Simulation summary

## (11-20)-oriented Sn2CuAu surface (space group P-3m1), 8.6-Å-thick slab
PET-OMAD-S (machine-learned potential) results
surface energy: 0.86 J/m²

## (100)-oriented ordered Ga0.8Al0.2N surface (space group I-4), 7.1-Å-thick slab
GGA-PBE results
electron affinity: 5.46 eV

## chalcopyrite AgGaS2 (space group I-42d), (110) surface, 4.0 Å film
revPBE results
remark: doubtful: it includes the strain energy of another functional's geometry
surface energy: 0.16 J/m²

## Ti2SiGe (space group C2/m), (010) surface, 3.6 Å film
PET-OMat-S (machine-learned potential) results
surface energy: 1.54 J/m²

## ordered Ga0.5Al0.5N (space group P3m1)
GGA-PBE results
calculated widest gap near the Fermi level: 2.587 eV
calculated gap between filled and empty levels: 2.587 eV

## (001)-oriented InTa4Te4Se4 surface (space group F-43m), 11.0-Å-thick slab
GGA-PBEsol results
work function: 4.60 eV

## ordered Sb2Se1.5Te1.5 (space group Pm), 2D form, 1-layer
LDA results
calculated band gap: 0.50 eV
lab value: bulk Sb2Se1.5Te1.5 (alloy): optical gap 0.09 eV (optical properties)

## ordered Al0.5In0.5ScO3 (space group Cm)
MACE-MPA-0 (machine-learned potential) results
shear modulus (Hill average): 38.67 GPa
Young's modulus (Hill average): 100.1 GPa
highest zone-centre vibration of the computed cell: 682.2 cm⁻¹

## SnFe2MgO6 (space group R3)
GGA-PBEsol results
lattice constant a: 5.141 Å
lattice constant c: 13.81 Å

## CrBr3 (space group R-3), sheet, 2 layers
rev-vdW-DF2 results
net magnetic moment: 0.75 μB per atom

## half-Heusler RuTaSb, neutral tantalum-on-antimony antisite (Ta_Sb), 24-site supercell, all Δμ = 0 relative to the elemental phases
SevenNet-l3i5 (machine-learned potential) results
formation energy: 1.58 eV

## Sn2MgO3 (space group Cmc21), 2D form, 1-layer
PBE+D3(BJ) results
ionization potential: 4.96 eV